Computed values

At the r²SCAN level, CoPdSn2 (P-3m1, no. 164) shows a formation energy of -0.2 eV/atom. At the SevenNet-l3i5 (machine-learned potential) level, potassium hexachlororuthenate(IV) (K2RuCl6) (P-3m1, no. 164) (remark: doubtful: it relaxed to a cell whose proportions differ from the given one's by over 8%) shows a formation energy of -1.2 eV/atom. At the OFR2 level, Bi2Au2Sn (P3m1, no. 156) (remark: doubtful: it includes the strain energy of another functional's geometry) shows a formation energy of 0.0 eV/atom. According to PET-OMat-S (machine-learned potential), NiLiAs (F-43m, no. 216) has a formation energy of -0.4 eV/atom. At the MACE-MPA-0 (machine-learned potential) level, NbPtSi (Imma, no. 74) shows a formation energy of -0.6 eV/atom. According to HSE, Cd3Zn2Se3TeS (Cm) has a formation energy of -0.7 eV/atom. At the HSE level, W5TiN6 (P3m1) shows a formation energy of -0.2 eV/atom. According to DFT-LDA, BeAg2GeS4 (I-42m, no. 121) (remark: doubtful: it includes the strain energy of another functional's geometry) has a formation energy of -0.5 eV/atom. At the SCAN level, TaSiGe (P3112, no. 151) (remark: doubtful: it includes the strain energy of another functional's geometry) shows a formation energy of -0.3 eV/atom. At the rSCAN level, Nb2N (I41/amd) (remark: doubtful: it includes the strain energy of another functional's geometry) shows a formation energy of -1.0 eV/atom. Experimentally, Nb2N (phase not stated) has a formation enthalpy of -61 kcal/mol (298 K). According to HSE, Ag9Zn2 (C2/m) (remark: doubtful: it includes the strain energy of another functional's geometry) has a formation energy of 0.0 eV/atom. According to AM05, SbNbO4 (C2/c, no. 15) (remark: doubtful: it includes the strain energy of another functional's geometry) has a formation energy of -2.0 eV/atom. According to SevenNet-0 (machine-learned potential), BaGa2PbO6 (R-3, no. 148) has a formation energy of -1.8 eV/atom. According to r2SCAN+D3(BJ), C5H5N3Te (P-1, no. 2) has a formation energy of 0.1 eV/atom. According to r²SCAN, Ca2MgTl4Al2 (P-1, no. 2) (P-1 order with 67% unlike pairs) (remark: doubtful: it includes the strain energy of another functional's geometry) has a formation energy of -0.2 eV/atom. According to GAM, Na2H4InO4Br (P4/nmm, no. 129) has a formation energy of -1.3 eV/atom.